Calculated properties

## Hf5 Sb3 (11-20) (#193)
r2SCAN results
electron work function: 4.32 eV

## SrAg2GeSe4 (I222)
r2SCAN for the defects, against the other code's G0W0 band edges results
Fermi-level limit for hole doping measured upward from the one-shot GW valence band top: -0.81 eV
E_CBM(G0W0) − E_F at the n-type doping limit: 0.57 eV

## C15 UIr2
r2SCAN, from the Fermi surface results
⟨ω_p⟩: 3.47 eV

## Ca5Al2Sb6 (Pbam)
r2SCAN results
volume: 29.3 Å³/atom

## Ir1 Nb2 (301) (#136)
r2SCAN+rVV10 results
E_surf: 3.09 J/m2

## Nb7Ga (Im-3m)
r2SCAN results
modulus of rigidity: 50 GPa
Young's modulus: 137 GPa

## Ti4Ni4Ge7 (I4/mmm)
r2SCAN results
formation enthalpy: -0.52 eV/atom

## As7 In8 Sb1 (#216)
HSE06 results
bandgap calculated with spin–orbit coupling (SOC): 0.07 eV

## NaNbO2 (P63/mmc)
r2SCAN results
ρ_calc: 5.65 g/cm3
decomposition energy (negative if stable): -90 meV per atom
cohesive energy per atom: 5.76 eV/atom

## KAg3Ta12O32 (P222)
HSE06 results
theoretical band-gap energy: 3.85 eV

## Al2GeI8 (C2/m)
HSE06 results
theoretical direct gap E_g^dir: 3.55 eV

## 1T-NiTe2 (P-3m1)
r2SCAN+D4 results
E_exf: 33.2 meV/Å^2
non-dispersion part of the exfoliation energy: 16.53 meV/Å^2